First-principles data

MgBe2Te3 (magnesium beryllium telluride) in Cmc21; r²SCAN; magnetization M 0.00 Bohr magnetons per atom
ZrMn6Si6 (zirconium manganese silicide) in P6/mmm; r²SCAN; magnetization M 0.00 Bohr magnetons per atom
Ba2PdSn3 in P6/mmm; r²SCAN; magnetization M 0.00 Bohr magnetons per atom
Zn3BeSe4 (zinc beryllium selenide) in R3m; r²SCAN; magnetization M 0.00 Bohr magnetons per atom
Al2SbP in I-42d; r²SCAN+rVV10; magnetization M 0.00 Bohr magnetons per atom
NdPt2B in P6222; r²SCAN (remark: 4f moments left out); magnetization M 0.00 Bohr magnetons per atom
CdCN2 (cadmium cyanamide) in R-3m; r²SCAN+rVV10; magnetization M 0.00 Bohr magnetons per atom
Hg5Ga2Te8 in I-4m2; r²SCAN+rVV10; magnetization M 0.00 Bohr magnetons per atom
LaNbSi3 (lanthanum niobium silicide) in I4mm; r²SCAN; magnetization M 0.00 Bohr magnetons per atom
Sn5W8O22 (tin tungsten oxide) in P63/m; HSE; magnetization M 0.00 Bohr magnetons per atom
Mn-Fe-Ga compound Mn4Fe2Ga3 in I4/mmm; r²SCAN; magnetization M 0.00 Bohr magnetons per atom
ZnIn2SnO6 in Ibca; r²SCANh; magnetization M 0.00 Bohr magnetons per atom
CaRhO4 (calcium rhodium oxide) in Pbcn; r²SCAN; magnetization M 0.50 Bohr magnetons per atom
Pr-Tb-Ga compound Pr2Tb3Ga4 in Pnma; r²SCAN+rVV10 (remark: 4f moments left out); magnetization M 0.00 Bohr magnetons per atom
Zn2Si2AsP3 in C2; r²SCAN; magnetization M 0.00 Bohr magnetons per atom
In2Ga4O9 in P-3c1; r²SCAN; magnetization M 0.00 Bohr magnetons per atom